Calculated properties

crystal	system	theory	remark	r(C···H) of the scissile bond in the transition structure [Å]	TS imaginary mode frequency with a frozen slab (absolute value) [cm^-1]	net Bader charge of the adsorbate at the transition state [e]	ZPE correction to E_a,fwd [eV]
reaction Ru(C2H5)Cp(CO)2* → Ru(cyclo[CCHCHCHCH])(C2H5)(CO)2* + H* on Ru(10-15) precovered with 8.9 O per nm²	slab cell with a surface area of 1.69 nm²	rev-vdW-DF2	the layer has a lower arrangement that the search missed; the layer rearranges into a higher form than its reference, and a lower one may exist; the search may have missed a lower arrangement of the layer	1.56	909	-0.07	-0.20
reaction Ir(EtCp)(chd)* → Ir(cyclo[CH2CHCHCHCHCH])(EtCp)* + H* on Ir(211) precovered with 7.7 O per nm²	1.82 nm² cell, chd: 1,3-cyclohexadiene	rev-vdW-DF2	a lower path may have been missed	1.59	698	0.39	-0.08
reaction Ni(Cp)* → Ni(cyclo[CCHCHCHCH])* + H* on Si-terminated NiSi2(111) precovered with 15.6 Ni per nm²	slab cell with a surface area of 1.15 nm²	rev-vdW-DF2	-	2.00	373	-0.45	-0.20
(CH3)2NNH2* → CH3N(CH2)NH2* + H* on Mo(110) precovered with 3.6 PF3/nm²	slab cell with a surface area of 1.12 nm²	rev-vdW-DF2	-	1.47	1077	-0.14	-0.16
the reaction CH2C* → CHC* + H* on Ni/Si-terminated NiSi(010) (axes b < a < c)	-	rev-vdW-DF2	-	1.62	1057	-1.84	-0.19
reaction Rh(C2H4)2(acac)* → Rh(CH3C(O)CHC(CH2)O)(C2H4)2* + H* on Rh(111) precovered with 7.6 CO per nm²	1.57 nm² cell, acac: acetylacetonate	rev-vdW-DF2	-	1.53	874	0.09	-0.16
reaction CoCp2* → Co(cyclo[CCHCHCHCH])(Cp)* + H* on Co/Si-terminated CoSi(100) precovered with 1.9 (Cp) per nm²	slab cell with a surface area of 1.56 nm²	rev-vdW-DF2	-	1.55	691	0.20	-0.11
reaction cyclo[C(CH2CH3)CH2CH2CH2CH]* → cyclo[C(CH2CH3)CH2CH2CHCH]* + H* on Al-terminated Ni2Al3(10-11)	-	rev-vdW-DF2	-	1.85	479	-1.52	-0.16
H atom transfer from adsorbed CH3C(CH2)N to the Al-terminated NiAl(100) surface, leaving CH2C(CH2)N*	-	rev-vdW-DF2	-	1.81	523	-2.42	-0.17
reaction Hf(N(CH3)2)3(Cp)* → Hf(cyclo[CCHCHCHCH])(N(CH3)2)3* + H* on Si-terminated HfSi(210) (axes b < c < a)	-	rev-vdW-DF2	-	1.50	947	-0.78	-0.19
CH3OH* → CH2OH* + H* on Al/Cu-terminated θ-CuAl2(101)	-	rev-vdW-DF2	-	1.63	1096	-0.57	-0.17
CH3CH* → CH2CH* + H* on Si/Ti-terminated Ti5Si3(0001)	-	rev-vdW-DF2	the program warned about an electronic state	1.84	816	-1.20	-0.15